We ran DFT (LDA) on a (112̄0)-oriented surface of MoVN₂ (space group No. 187) (thickness t = 4.2 Å) and found that its density of states within about 0.2 eV of the Fermi level is 0.763 states/eV per atom.

When a (0 1 0)-oriented surface of IrTiSi₂ (space group No. 11) (thickness t = 4.0 Å) is calculated with DFT-PBEsol, the density of states within about 0.2 eV of the Fermi level is 0.563 states/eV per atom.

When ordered Mg₁.₅Cd₀.₅Sn₀.₅Si₀.₅O₄ (space group No. 160) is calculated with PW91 (remark: doubtful: it includes the strain energy of another functional's geometry), the energy of mixing from Mg4SnSiO8 and Cd4SnSiO8 in the F-43m structure is 28.80 meV/atom.

When a neutral missing Al atom (v_Al) in AlGa₂ScO₆ (space group No. 146) (40-atom cell, μi = μi(pure element)) is calculated with DFT-PBE, the formation energy is 11.28 eV.

We ran revPBE on a (0 1 0)-oriented surface of NiCoMn₂P₂ (space group No. 11) (thickness t = 3.4 Å) (remark: doubtful: it includes the strain energy of another functional's geometry) and found that its surface energy is 1.78 J/m².

When Mg₃Ag (space group No. 194) is calculated with EAM (force field), the volume is 21.1 Å³ per atom.

When a (101̄0)-oriented surface of wurtzite magnesium telluride (thickness t = 4.0 Å) is calculated with PBE+D3, the computed band gap is 2.89 eV. Measurements on bulk MgTe (β, wurtzite, P63mc) find a band gap of 3.49 eV (direct).

We ran HSE06@PBE on a (1 0 0)-oriented surface of ordered GaP₀.₅As₀.₅ (space group No. 31) (thickness t = 3.9 Å) and found that its computed smallest direct gap is 2.452 eV. In the lab, GaP0.5As0.5 (alloy, F-43m) shows a smallest direct gap of 2.04 eV (polycrystal, 1e+17 carriers per cm³, 300 K, electroreflectance).

We ran DFT-r2SCAN on Sc-site Zr (Zr_Sc) in C15 Al₂Sc (space group No. 227) (1-in-8 replacement) and found that its substitution energy is -0.23 eV.

When a (1 0 1)-oriented surface of TlNi₂Se₂ (space group No. 139) (thickness t = 11.0 Å) is calculated with DFT-PBEsol, the surface energy is 0.47 J/m².

When a (0001) slab of tungsten silicide (approximately 9 Å thick, with Cu on the outermost Si sites) is calculated with DFT-PBE, the mean distance to the nearest neighbour is 2.520 Å, the height between the outermost atoms is 6.875 Å and the distance from a replaced site to the nearest atom of the rest of the film is 2.655 Å.

We ran DFT-PBEsol on a neutral missing S atom (v_S) (site 4 of 6) in Zn₃Hg₅CdMg₃S₁₂ (space group No. 157) (24-site supercell) and found that its mean outward shift of the defect site's first shell of neighbours is -0.349 Å and its largest shift of a host atom is 0.589 Å.

When a (112̄0)-oriented surface of TaScBa₂S₆ (space group No. 148) (thickness t = 14.1 Å) is calculated with DFT-PBE, the surface energy is 0.40 J/m².

When VTiGe₄ (space group No. 22) is calculated with SevenNet-l3i5 (machine-learned potential), the shear modulus (Hill average) is 52.12 GPa, the Young's modulus (Hill average) is 135.5 GPa, the Poisson's ratio (Hill average) is 0.300, the longitudinal speed of sound in a polycrystal is 5.123 km/s, the transverse speed of sound in a polycrystal is 2.740 km/s and the elastic Debye temperature is 365.3 K.

We ran DFT-PBE on S-site P (P_S) (next to 6 Mo) in MoTiCS (space group No. 187) (P doping level: 12.5%) and found that its lattice constant a is 3.214 Å, its lattice constant c is 11.33 Å, its mean distance from the doped site to its 6 nearest neighbours is 2.506 Å and its change in volume per atom is -0.242 %.

When a neutral missing S atom (v_S) (3-fold site) in a sheet of ordered Sb₂S₁.₅Te₁.₅ (20-site supercell) is calculated with r2SCAN+D3(BJ), the electron affinity is 4.55 eV.

When a (001) slab of HgNa (approximately 8 Å thick) is calculated with DFT (LDA), the density of states within about 0.2 eV of the Fermi level is 0.442 states/eV per atom.

We ran DFT-r2SCAN on a neutral Si vacancy in CsCl-type SiRu (space group Pm-3m) (32-atom cell, Ru-rich) and found that its formation energy is -0.40 eV.

We ran DFT-PBE on Mg2InAl3O8 (space group Cm) and found that its lattice constant a is 16.93 Å, its lattice constant b is 3.204 Å and its lattice constant c is 5.576 Å.

When Ta-site Nb (Nb_Ta) (site 1 of 3) in Ta₃TiC₃ (space group No. 160) (1-in-12 replacement) is calculated with DFT (LDA), the density of states within about 0.4 eV of the Fermi level is 0.426 states/eV per atom.

We ran DFT-PBEsol on L12 FeNi₃ (remark: doubtful) and found that its mean Fermi velocity is 2.884 10⁵ m/s.

We ran PET-MAD-S 1.6 (machine-learned potential) on a (1 1 0)-oriented surface of chalcopyrite magnesium silicon nitride (space group No. 122) (thickness t = 6.5 Å) and found that its surface energy is 2.19 J/m².

When As substituting for Te in a sheet of MoTe2 (7.14% As) is calculated with WC (remark: doubtful), the net spin moment of the cell is 0.000 μB and the largest spin moment on one atom is 0.000 μB.

When Fe7Co5NiPt (space group Amm2) is calculated with optB88-vdW, the net magnetic moment is 2.06 μB per atom.

We ran MACE-MPA-0+D3(BJ) (machine-learned potential) on ordered Si₀.₇₅Ge₀.₂₅O₂ (space group No. 156) and found that its volume is 18.1 Å³ per atom.

We ran r2SCAN+rVV10 on Pb-site Bi (Bi_Pb) in TaPb₂ScO₆ (space group No. 25) (1-in-8 replacement) and found that its substitution energy is 1.83 eV.

When a (112̄0)-oriented surface of AlCrNbC (space group No. 187) (thickness t = 7.4 Å) is calculated with PET-OMat-S (machine-learned potential), the surface energy is 2.35 J/m².

When a (112̄0)-oriented surface of CuAgCl₂ (space group No. 156) (thickness t = 5.9 Å) is calculated with DFT-PBEsol, the ionization potential is 5.64 eV.

When a (1 1 0)-oriented surface of PbMg (space group No. 123) (thickness t = 15.7 Å) is calculated with DFT (LDA), the density of states within about 0.2 eV of the Fermi level is 0.443 states/eV per atom.

When a (0 0 1)-oriented surface of Al₅Cd (space group No. 10) (thickness t = 21.6 Å) is calculated with WC, the work function is 4.04 eV.

When ordered KTa₀.₅Nb₀.₅O₃ (space group No. 225) is calculated with DFT-PBEsol, the density is 5.864 g/cm³, the mean distance to the nearest neighbour is 2.158 Å, the lattice constant a is 7.976 Å, the mean distance from Nb to its 6 nearest neighbours is 1.993 Å and the mean distance from Ta to its 6 nearest neighbours is 1.996 Å.

We ran DFT-PBEsol on ZrTiGe2Si2 (space group C2) and found that its shortest distance between two atoms is 2.616 Å.